{"formula": "In-Ga-Zn oxide (amorphous, 2:1:2 metal atomic ratio)", "case": "O atom (neighbours Ga at 1.86 Å (which has 4 O), Zn at 2.00 Å (4 O), In at 2.19 Å (5 O), In at 2.57 Å (4 O); 2.23 Å from the defect) at an O vacancy (charge 0; the missing O was bonded to 2 In and 1 Ga; nearest metals In at 1.5 Å, In at 2.0 Å, Ga at 2.1 Å, Ga at 3.2 Å and Zn at 3.4 Å), spectrum broadened by 1 eV, photon energies calibrated using the experimental ZnO peak", "xc": "r2SCAN with a full core hole", "remark": "not checked against measurements; a learned potential made the glass", "absolute height of the 1st of 4 peaks in the oxygen K-edge absorption spectrum [Mb]": 1.19, "absolute height of the 2nd of 4 peaks in the oxygen K-edge absorption spectrum [Mb]": 0.81, "σ_peak (O K-edge XAS, peak 3 of 4) [Mb]": 0.63, "σ_abs at the 4th of 4 O K-edge maxima [Mb]": 0.39}